formula; symmetry; case; theory; remark; result
3C-silicon carbide; -; silicon self-interstitial, 3C polytype, charge 0, C2v symmetry, local vibrational mode: the 3rd highest of 4, mostly of atoms other than the defect's Si, in a phonon gap; DFT (r2SCAN); -; "kinetic energy fraction of the mode localized on the larger contributor of the 2 C neighbors at 2.00 Å from the defect Si 0.38; lower of the kinetic energy distribution (KED) fractions for the 2 carbon atoms 2.00 Å from the defect's silicon 0.29; fraction of the mode's kinetic energy on one Si atom 2.39 Å from the defect Si (larger fraction of 2 such atoms) 0.04; E_kin(atom)/E_kin(mode) for Si at 2.39 Å from the defect Si (smaller ratio of 2 such atoms) 0.03"
alpha-gallium nitride; -; defect pair of a fluorine interstitial and a magnesium dopant on a gallium site, charge 0, Cs symmetry, local vibrational mode: the 5th highest of 6, in a phonon gap; DFT (r2SCAN); -; "mode kinetic energy fraction on N at 1.98 Å from the defect's Mg 0.05; tilt of the defect Mg atom's oscillation direction away from the c-axis 89 deg"
2H-tungsten disulfide; P63/mmc; defect pair of a niobium dopant on a tungsten site and a nitrogen dopant on a sulfur site, 2H polytype, at the measured lattice, charge 0, Cs symmetry, local vibrational mode: the 4th highest of 5, mostly of atoms other than the defect's N, in a phonon gap; DFT (r2SCAN); -; "mode KE fraction on one Nb (2.04 Å from defect N) 0.47; kinetic energy fraction of the mode localized on the larger contributor of the 2 W neighbors at 1.99 Å from the defect N 0.14; lower of the kinetic energy distribution (KED) fractions for the 2 tungsten atoms 1.99 Å from the defect's nitrogen 0.14; fractional contribution of the defect's nitrogen atom to the kinetic energy of the mode 0.02"
cubic indium phosphide; F-43m; oxygen interstitial, charge 0, C1 but nearly Cs symmetry, local vibrational mode: the highest of 5 found about its light atoms, mainly a stretch of P-O; DFT (r2SCAN); the defect has a further local mode, which wasn't calculated; "fractional contribution of the defect's oxygen atom to the kinetic energy of the mode 0.74; mode KE fraction on one P (1.58 Å from defect O) 0.25; angle between ⟨111⟩ and the displacement of the defect O atom 11 deg"
zinc-blende gallium arsenide; F-43m; defect pair of a boron dopant on a gallium site and an arsenic-on-gallium antisite, charge 0, Cs symmetry, local vibrational mode: the 3rd highest of 3; DFT (r2SCAN); -; "fractional contribution of the defect's boron atom to the kinetic energy of the mode 0.93; fraction of the mode's kinetic energy on an As atom 2.18 Å from the defect's B (larger fraction of 2 such atoms) 0.02; proportion of the vibrational mode's kinetic energy carried by an As neighbour 2.18 Å away from the B of the defect (lesser share of 2 such neighbours) 0.02; angle between ⟨110⟩ and the displacement of the defect B atom 0 deg"
c-indium oxide; -; defect pair of a silicon dopant on an indium site and a gallium dopant on an indium site, charge +1, C1 symmetry, local vibrational mode: the 4th highest of 4 found about its light atoms; DFT (r2SCAN); -; "fractional contribution to the mode's kinetic energy from the largest contributor of 3 oxygen atoms 1.70 Å from the defect's silicon 0.32; fraction of the mode's kinetic energy on an O atom 1.70 Å from the defect's Si (2nd largest fraction among 3 such atoms) 0.29; fractional contribution of the defect's silicon atom to the kinetic energy of the mode 0.18; mode kinetic energy fraction on O at 1.67 Å from the defect's Si 0.03; fraction of the mode's kinetic energy on an O atom 1.70 Å from the defect's Si (3rd largest fraction among 3 such atoms) 0.02"
bixbyite yttrium oxide; -; defect pair of the oxygen self-interstitial and a hydrogen interstitial, charge +1, C1 symmetry, local vibrational mode: the 4th highest of 4, a bend or wag of H across its bond to O; DFT (r2SCAN); the structure may be metastable in r2SCAN; "fractional contribution of the defect's hydrogen atom to the kinetic energy of the mode 0.94; mode kinetic energy fraction on O at 0.99 Å from the defect's H 0.03; angle between ⟨110⟩ and the displacement of the defect H atom 2 deg"
wurtzite AlN; P63mc; B on Al's site next to Si on Al's site, charge -1, C1 symmetry, local vibrational mode: the 2nd highest of 4, mainly a stretch of N-B, in a phonon gap; DFT (r2SCAN); -; mode kinetic energy fraction on Al at 2.20 Å from the defect's B 0.04